Simulation summary

HSE06 + spin-orbit coupling predicts that holes in In7AlSb8 (F-43m) has a S at carrier concentration 1e+18 cm⁻³ and T = 600 K of 435 μV/K, a S at carrier concentration 1e+19 cm⁻³ and T = 600 K of 308 μV/K, a S at carrier concentration 1e+20 cm⁻³ and T = 600 K of 136 μV/K and a S at carrier concentration 1e+21 cm⁻³ and T = 600 K of 43 μV/K. r2SCAN + spin-orbit coupling predicts that conduction electrons in diamond cubic tin (remark: The undoped crystal's own electrons and holes change the coefficient by 10 μV/K or more up to 10¹⁹ per cm³ at 300 K, up to 10²⁰ at 600 K and up to 10²⁰ at 900 K, and the second set's often at heavier doping and lower temperature too. Those values hang on the overlap, and on giving electrons and holes the same relaxation time. r2SCAN can close a real gap. HSE06 gives these bands no gap) has a S at carrier concentration 1e+18 cm⁻³ and T = 600 K of -88 μV/K, a S at carrier concentration 1e+19 cm⁻³ and T = 600 K of -94 μV/K, a S at carrier concentration 1e+20 cm⁻³ and T = 600 K of -104 μV/K and a S at carrier concentration 1e+21 cm⁻³ and T = 600 K of -40 μV/K. r2SCAN + spin-orbit coupling predicts that electrons in SrAu2GeSe4 (I222) (remark: The undoped crystal's own electrons and holes change the coefficient by 10 μV/K or more up to 10¹⁸ per cm³ at 900 K, and the second set's often at heavier doping and lower temperature too. Those values hang on the gap, and on giving electrons and holes the same relaxation time. r2SCAN usually makes a gap too narrow. HSE06 gives these bands a gap of 1.11 eV) has a S at carrier concentration 1e+18 cm⁻³ and T = 600 K of -520 μV/K, a S at carrier concentration 1e+19 cm⁻³ and T = 600 K of -328 μV/K, a S at carrier concentration 1e+20 cm⁻³ and T = 600 K of -156 μV/K and a S at carrier concentration 1e+21 cm⁻³ and T = 600 K of -73 μV/K. HSE06 + spin-orbit coupling gives conduction electrons in Ba₅Se₄S (Immm) a S at carrier concentration 1e+18 cm⁻³ and T = 600 K of -584 μV/K, a S at carrier concentration 1e+19 cm⁻³ and T = 600 K of -387 μV/K, a S at carrier concentration 1e+20 cm⁻³ and T = 600 K of -198 μV/K and a S at carrier concentration 1e+21 cm⁻³ and T = 600 K of -62 μV/K. r2SCAN + spin-orbit coupling predicts that holes in CaLa2Ta2N6 (I4/mmm) (remark: The undoped crystal's own electrons and holes change the coefficient by 10 μV/K or more up to 10¹⁸ per cm³ at 300 K, up to 10¹⁹ at 600 K and up to 10²⁰ at 900 K, and the second set's often at heavier doping and lower temperature too. Those values, of which some even have their sign reversed, hang on the gap, and on giving electrons and holes the same relaxation time. r2SCAN usually makes a gap too narrow. HSE06 gives these bands a gap of 0.78 eV) has a S at carrier concentration 1e+18 cm⁻³ and T = 600 K of -156 μV/K, a S at carrier concentration 1e+19 cm⁻³ and T = 600 K of 148 μV/K, a S at carrier concentration 1e+20 cm⁻³ and T = 600 K of 193 μV/K and a S at carrier concentration 1e+21 cm⁻³ and T = 600 K of 66 μV/K. r2SCAN + spin-orbit coupling predicts that conduction electrons in lanthanum heptatantalate (P6̄c2) has a S at carrier concentration 1e+18 cm⁻³ and T = 600 K of -682 μV/K, a S at carrier concentration 1e+19 cm⁻³ and T = 600 K of -484 μV/K, a S at carrier concentration 1e+20 cm⁻³ and T = 600 K of -288 μV/K and a S at carrier concentration 1e+21 cm⁻³ and T = 600 K of -108 μV/K. r2SCAN + spin-orbit coupling predicts that holes in CuInMo₂O₈ (C2/c) (remark: The undoped crystal's own electrons and holes change the coefficient by 10 μV/K or more up to 10¹⁹ per cm³ at 600 K and up to 10²⁰ at 900 K, and the second set's often at heavier doping and lower temperature too. Those values, of which some even have their sign reversed, hang on the gap, and on giving electrons and holes the same relaxation time. r2SCAN usually makes a gap too narrow. HSE06 gives these bands a gap of 1.18 eV) has a S at carrier concentration 1e+18 cm⁻³ and T = 600 K of -116 μV/K, a S at carrier concentration 1e+19 cm⁻³ and T = 600 K of 307 μV/K, a S at carrier concentration 1e+20 cm⁻³ and T = 600 K of 348 μV/K and a S at carrier concentration 1e+21 cm⁻³ and T = 600 K of 157 μV/K. r2SCAN + spin-orbit coupling predicts that electrons in CaCl2 (P42/mnm) has a S at carrier concentration 1e+18 cm⁻³ and T = 600 K of -601 μV/K, a S at carrier concentration 1e+19 cm⁻³ and T = 600 K of -405 μV/K, a S at carrier concentration 1e+20 cm⁻³ and T = 600 K of -222 μV/K and a S at carrier concentration 1e+21 cm⁻³ and T = 600 K of -122 μV/K.